| compound | space group | case | functional | remark | result |
|---|---|---|---|---|---|
| rhombohedral ordered InAs0.2Sb0.8 | R3m | fixed Ga5AsSb4 cell | HSEsol+SOC | doubtful: the gap is so narrow that the bands may be crossed or inverted | computed lowest direct bandgap 0.078 eV |
| tetragonal BeS | P42/mnm | - | HSE06 hybrid DFT | - | computed lowest direct bandgap 4.965 eV |
| tetragonal scheelite VBiO4 | - | - | HISS | - | computed lowest direct bandgap 3.872 eV |
| monoclinic Ti2SnS6 | C2/m | fixed SnTi2Se6 cell | HSE06 hybrid DFT | - | computed lowest direct bandgap 1.806 eV |
| trigonal AcF2I | P-3m1 | uniaxial [1-100] strain of -0.8% | DFT-LDA | - | computed lowest direct bandgap 4.150 eV |
| SnSi3 | P3m1 | - | HSE06 hybrid DFT | - | computed lowest direct bandgap 0.696 eV |
| tetragonal Ag4Rb3KSe4 | I4mm | sheared by +1.8% between the [001] and [110] axes | HSE06 hybrid DFT | - | computed lowest direct bandgap 1.388 eV; E(ε) − E(0) 0.312 meV atom⁻¹; shear stress component 0.197 GPa |
| trigonal SnLi2N2 | P-3m1 | - | GW (G0W0 from PBE) | - | computed lowest direct bandgap 3.171 eV |
| rhombohedral AgYOS | R-3m | - | evGW0@r2SCAN | - | computed lowest direct bandgap 2.096 eV |
| monoclinic NbGaO4 | C2/m | - | DD-RSH-CAM | - | computed lowest direct bandgap 6.829 eV |
| tetragonal Mo2CaO4 | I41/amd | uniaxial [100] strain of +2.4% | r2SCANh | - | computed lowest direct bandgap 1.899 eV; maximum site-projected spin moment 2.275 μ_B |
| rhombohedral Ba4N2FCl | R-3m | - | PBEsol0 | - | computed lowest direct bandgap 2.498 eV; VRH shear modulus G 23.67 GPa; Young's modulus E in the Hill approximation 61.54 GPa; elastic stiffness c11 85.15 GPa; elastic stiffness c12 35.62 GPa; elastic stiffness c13 34.86 GPa |
| trigonal ordered AlAs0.25Sb0.75 | P3m1 | uniaxial [0001] strain of -1.5% | HSE06 hybrid DFT | - | computed lowest direct bandgap 0.895 eV |
| orthorhombic AgC2N3 | Pnma | (001) plane strained biaxially by +2% | r2SCAN meta-GGA | - | computed lowest direct bandgap 4.156 eV |
| monoclinic Tl2YLaS4 | P2/m | (001) plane strained biaxially by +0.8% | DFT (PBEsol) | - | computed lowest direct bandgap 1.695 eV |
| hexagonal InTlThF6 | P-6 | (0001) plane strained biaxially by -1.5% | DD-PBE0 | - | computed lowest direct bandgap 4.281 eV |